CoPt₂Cu₂(112̄0) (space group R3m, No. 160), 5.3 Å film by PBEsol -> surface energy per unit area 2.18 J/m2
Hf₂TaRu(110) (space group P4/mmm, No. 123), 4.5 Å film by r2SCAN -> surface energy per unit area 2.01 J/m2
SrCaMgAsSb(100) (space group Cmc2₁, No. 36), 4.5 Å film by r2SCAN -> surface energy per unit area 0.76 J/m2
Ge₆SiC(112̄0) (space group R3m, No. 160), 7.6 Å film by r2SCAN -> surface energy per unit area 0.89 J/m2
Ag₂H₂F₅(100) (space group Immm, No. 71), 7.1 Å film by HSE06 (remark: doubtful: it includes the strain energy of another functional's geometry) -> surface energy per unit area 0.15 J/m2
β-silver gallium oxide(100), 10.9 Å film by SevenNet-0 (machine-learned potential) -> surface energy per unit area 0.71 J/m2
Hf2InN (space group R3m), (11-20) surface, 4.8 Å film by PBEsol -> surface energy per unit area 1.90 J/m2
Ta3W (space group R-3m), (0001) surface, 4.7 Å film by PBEsol -> surface energy per unit area 3.24 J/m2
TaRu2In (space group P4/mmm), (110) surface, 4.5 Å film by r2SCAN -> surface energy per unit area 2.09 J/m2
ScZrTaO₆(100) (space group P4₂nm, No. 102), 4.8 Å film by HISS+SOC (remark: doubtful: it includes the strain energy of another functional's geometry) -> surface energy per unit area 1.28 J/m2
Hf₃Ti₂C₂N₃(010) (space group Imm2, No. 44), 6.7 Å film by HSE06 (remark: doubtful: it includes the strain energy of another functional's geometry) -> surface energy per unit area 1.58 J/m2
KNaZnSe2 (space group C2/c), (001) surface, 8.1 Å film by PBEsol -> surface energy per unit area 0.29 J/m2